1. SnAg4 (#87): PET-OMat-S (machine-learned potential) shear modulus (Hill average) 15.15 GPa, Young's modulus (Hill average) 42.70 GPa, elastic constant C11 93.89 GPa, elastic constant C12 64.02 GPa, elastic constant C13 75.23 GPa, elastic constant C33 85.70 GPa
2. CuAu8 (#139): MACE-MPA-0 (machine-learned potential) shear modulus (Hill average) 21.42 GPa, Young's modulus (Hill average) 61.02 GPa, elastic constant C11 164.8 GPa, elastic constant C12 111.0 GPa, elastic constant C13 126.9 GPa, elastic constant C33 151.4 GPa
3. Cu2YCaGe2 (#164): PET-OMAD-S (machine-learned potential) shear modulus (Hill average) 39.74 GPa, Young's modulus (Hill average) 100.3 GPa, elastic constant C11 155.8 GPa, elastic constant C12 49.71 GPa, elastic constant C13 50.85 GPa, elastic constant C33 69.13 GPa
4. MoCs2OBr5 (#107): PET-OMat-S+D3(BJ) (machine-learned potential) shear modulus (Hill average) 5.46 GPa, Young's modulus (Hill average) 13.93 GPa, elastic constant C11 18.09 GPa, elastic constant C12 4.44 GPa, elastic constant C13 7.91 GPa, elastic constant C33 16.15 GPa
5. Sn8PtPd5 (#10): MACE-MPA-0 (machine-learned potential) shear modulus (Hill average) 23.02 GPa, Young's modulus (Hill average) 63.30 GPa, highest zone-centre vibration of the computed cell 180.9 cm⁻¹, energy of mixing from Pt3Sn4 and Pd3Sn4 in the R-3m structure 1.107 meV/atom, Poisson's ratio (Hill average) 0.375, longitudinal speed of sound in a polycrystal 3.573 km/s
6. CsCaHClF (Pmmm): GGA-PBEsol shear modulus (Hill average) 18.62 GPa, Young's modulus (Hill average) 46.71 GPa, Poisson's ratio (Hill average) 0.255, longitudinal speed of sound in a polycrystal 4.172 km/s, transverse speed of sound in a polycrystal 2.394 km/s, elastic Debye temperature 277.0 K
7. CaYCu2Ga4 (Amm2): SevenNet-0 (machine-learned potential) shear modulus (Hill average) 18.48 GPa, Young's modulus (Hill average) 51.17 GPa, Poisson's ratio (Hill average) 0.385, longitudinal speed of sound in a polycrystal 4.019 km/s, transverse speed of sound in a polycrystal 1.741 km/s, elastic Debye temperature 222.5 K
8. SrGeS3 (#221): SevenNet-l3i5 (machine-learned potential) shear modulus (Hill average) 29.36 GPa, Young's modulus (Hill average) 76.08 GPa, elastic constant C11 120.3 GPa, elastic constant C12 32.90 GPa, elastic constant C44 22.38 GPa, Poisson's ratio (Hill average) 0.296
9. MgCrO3 (R-3): MACE-MPA-0 (machine-learned potential) shear modulus (Hill average) 61.48 GPa, Young's modulus (Hill average) 163.5 GPa, elastic constant C11 266.8 GPa, elastic constant C12 143.9 GPa, elastic constant C13 95.19 GPa, elastic constant C33 249.2 GPa
10. Al4BaO7 (#176): MACE-MPA-0 (machine-learned potential) shear modulus (Hill average) 80.81 GPa, Young's modulus (Hill average) 205.1 GPa, elastic constant C11 260.5 GPa, elastic constant C12 117.2 GPa, elastic constant C13 70.29 GPa, elastic constant C33 294.2 GPa
11. TlLa2NaSe2S2 (#10): PET-OMat-S (machine-learned potential) shear modulus (Hill average) 19.31 GPa, Young's modulus (Hill average) 49.05 GPa, highest zone-centre vibration of the computed cell 225.3 cm⁻¹, energy of mixing from NaLa2TlSe4 and NaLa2TlS4 in the P2/m structure 8.969 meV/atom, Poisson's ratio (Hill average) 0.270, longitudinal speed of sound in a polycrystal 3.485 km/s
12. TaNbP2 (Pc): GGA-PBEsol shear modulus (Hill average) 120.0 GPa, Young's modulus (Hill average) 302.6 GPa, Poisson's ratio (Hill average) 0.260
13. Zn4SeTeS2 (Cm): r²SCAN shear modulus (Hill average) 30.77 GPa, Young's modulus (Hill average) 79.88 GPa, highest zone-centre vibration of the computed cell 301.1 cm⁻¹, energy of mixing from Zn4SeTe3 and Zn4SeS3 in the Cm structure 37.48 meV/atom, Poisson's ratio (Hill average) 0.298, longitudinal speed of sound in a polycrystal 4.645 km/s
14. Bi2MgF12 (#2): rVV10 shear modulus (Hill average) 16.57 GPa, Young's modulus (Hill average) 40.39 GPa, Poisson's ratio (Hill average) 0.219
15. Zn3Mg2S4Se (#119): GGA-PBEsol shear modulus (Hill average) 24.14 GPa, Young's modulus (Hill average) 64.63 GPa, elastic constant C11 110.8 GPa, elastic constant C12 32.18 GPa, elastic constant C13 56.06 GPa
16. Cd4Rb4O2Se3S (#1): MACE-MPA-0 (machine-learned potential) shear modulus (Hill average) 11.65 GPa, Young's modulus (Hill average) 29.74 GPa, highest zone-centre vibration of the computed cell 507.6 cm⁻¹, energy of mixing from Rb2Cd2OSe2 and Rb2Cd2OS2 in the C2/m structure -0.177 meV/atom, Poisson's ratio (Hill average) 0.276, longitudinal speed of sound in a polycrystal 2.846 km/s